{"formula": "lithium telluride", "sg": "P63/mmc", "experimental value": "Li2Te (fluorite, Fm-3m): density 3.39 g/cm³ (X-ray)", "xc": "r²SCAN+D4", "ρ_calc [g/cm³]": 3.42, "decomposition energy (negative if stable) [meV atom⁻¹]": 111}
{"formula": "NbTi2", "sg": "P-3m1", "xc": "r²SCAN+rVV10", "ρ_calc [g/cm³]": 6.00, "decomposition energy (negative if stable) [meV atom⁻¹]": 70, "energy of cohesion [eV per atom]": 5.47, "DOS at E_F [per eV per atom]": 1.51}
{"formula": "CsCl-type ruthenium aluminide", "experimental value": "density 7.95 g/cm³ (B2)", "xc": "DFT-r2SCAN", "ρ_calc [g/cm³]": 8.02, "decomposition energy (negative if stable) [meV atom⁻¹]": -74, "energy of cohesion [eV per atom]": 5.66, "DOS at E_F [per eV per atom]": 0.77}
{"formula": "Ga12HgCs4Sb6P4", "sg": "R3", "xc": "DFT-r2SCAN", "ρ_calc [g/cm³]": 5.61, "decomposition energy (negative if stable) [meV atom⁻¹]": 65, "energy of cohesion [eV per atom]": 2.80}
{"formula": "InSb3Te6", "sg": "P21/m", "xc": "r²SCAN+rVV10", "ρ_calc [g/cm³]": 6.06, "decomposition energy (negative if stable) [meV atom⁻¹]": 72, "energy of cohesion [eV per atom]": 2.73}
{"formula": "TaTiSr2O6", "sg": "Fm-3m", "xc": "r²SCAN+rVV10", "ρ_calc [g/cm³]": 6.67, "decomposition energy (negative if stable) [meV atom⁻¹]": 0, "energy of cohesion [eV per atom]": 6.83, "DOS at E_F [per eV per atom]": 0.22}
{"formula": "Sc2LaBaTlS6", "sg": "Cc", "xc": "DFT-r2SCAN", "ρ_calc [g/cm³]": 4.65, "energy of cohesion [eV per atom]": 5.15}
{"formula": "PdCu3Zn2", "sg": "P4/mmm", "xc": "DFT-r2SCAN", "ρ_calc [g/cm³]": 9.38, "decomposition energy (negative if stable) [meV atom⁻¹]": 35, "energy of cohesion [eV per atom]": 3.34, "DOS at E_F [per eV per atom]": 0.31}